Simulation summary

| crystal | symmetry | case | theory | remark | result | experimental value |
|---|---|---|---|---|---|---|
| AlIn3N6Sc2 | P3m1, no. 156 | point defect Ti_Sc (site 1 of 2), 1 out of 6 | r²SCAN | - | cell length a 3.181 Å; unit cell dimension c 15.65 Å; average distance from the impurity site to the 6 nearest atoms 2.169 Å; change in cell volume per atom -1.026 % | - |
| (100)-oriented O2Si surface | I41/amd, no. 141 | slab thickness = 5.3 Å | non-SCC DFTB (tight binding) | - | surface energy γ 0.83 J m-2 | O2Si (phase not stated): mean surface energy 0.287 J/m² (surface free energy in vacuo) |
| Al5As6Ga | P3m1, no. 156 | neutral point defect V_As (site 1 of 6), periodic cell with 36 atoms | PBEsol | doubtful | total spin magnetic moment of the cell 0.250 μ_B; largest atomic spin magnetic moment 0.018 μ_B | - |
| ordered GaTe0.5Se0.5 | P63mc, no. 186 | atomically thin sheet, layer count 2 | PBE+D3 | doubtful | VBM depth below vacuum 4.82 eV | - |
| α′-Ag3In | Pm-3m | Au substituting for Ag, 1 in 24 | PET-OMAD-S (machine-learned potential) | - | energy of substitution -0.18 eV | - |
| CrO4Ta | Cmmm, no. 65 | point defect Nb_Ta, 1 out of 4 | PW91 | - | total spin magnetic moment of the cell 12 μ_B; largest atomic spin magnetic moment 2.775 μ_B | - |
| CInNZr | - | (110)-oriented slab, thickness ≈ 9 Å, indices referred to the ordered cell, Tl substituted for the outermost In | PBE | - | average nearest-neighbour interatomic distance 2.188 Å; thickness t measured between outermost atomic centres 8.704 Å; substituent–host nearest-neighbor distance in the film 2.392 Å | - |
| (10-10)-oriented MgZn2-type Re2Y surface | - | slab thickness = 4.7 Å | PBE | - | WF 3.12 eV | - |
| CuRh2S4 | I41/amd, no. 141 | point defect Ga_Cu, 1 out of 4 | PBEsol | doubtful | N(E) within ~0.4 eV of E_F 0.303 states/eV per atom | - |
| N6NbW2Zr3 | Cm, no. 8 | - | r²SCAN | - | formation energy -1.10 eV atom⁻¹ | - |
| Pb3SnTe4 | Pm-3m, no. 221 | - | r2SCAN+rVV10 | - | B_0 45 GPa | - |
| Al4CuTi | I4/mmm, no. 139 | point defect Ge_Al, 6.25% Ge doping | PBE | doubtful | N(E) within ~0.4 eV of E_F 0.668 states/eV per atom | - |
| GaAlNP | P3m1 | (11-20) surface, 8.6 Å film | RPBE | - | calculated min. direct gap 1.208 eV | - |
| Bi2Sb2SeTe5 | Pm, no. 6 | - | HSE06@PBE | - | calculated E_g 0.63 eV | - |
| (110)-oriented monoclinic Ge2In2O7 surface | - | slab thickness = 16.0 Å | PBEsol | - | VBM depth below vacuum 7.41 eV | - |
| 3R-MoSe2 | - | atomically thin sheet, layer count 4 | optB88-vdW | doubtful | VBM depth below vacuum 5.10 eV | - |
| (10-11)-oriented Ag2Au surface | P-3m1, no. 164 | slab thickness = 7.2 Å | PBEsol | - | N(E) within ~0.2 eV of E_F 0.338 states/eV per atom | - |
| (100)-oriented BiIn surface | P4/nmm, no. 129 | slab thickness = 7.3 Å | PBEsol | - | WF 4.01 eV | - |
| (001)-oriented AgGeZr surface | I4/mmm, no. 139 | slab thickness = 21.5 Å | PBEsol | - | average nearest-neighbour interatomic distance 2.729 Å; slab thickness between the outermost nuclei 18.97 Å; shortest nearest-neighbor distance 2.707 Å | - |
| Mo3Se4 | R-3m | - | PBE+D3(BJ) | - | formation energy -0.21 eV atom⁻¹ | - |
| K5Sr2Bi3 | I4/mmm | - | vdW-DF | - | atomic volume 45.9 Å^3/atom | - |
| ordered Ga0.5Al0.5Sb | P3m1, no. 156 | neutral point defect Ga_Al (site 3 of 3), periodic cell with 36 atoms | B3LYP | - | calculated max. energy gap near E_F 1.372 eV; calculated E_gap (HOMO-LUMO) 1.372 eV | - |
| (10-10)-oriented BaBiLi surface | P-62m, no. 189 | slab thickness = 14.5 Å | PBE | - | surface energy γ 0.52 J m-2 | - |
| (0001)-oriented GaInO3 surface | R-3, no. 148 | slab thickness = 18.8 Å | vdW-DF-C09 | - | VBM depth below vacuum 6.33 eV | - |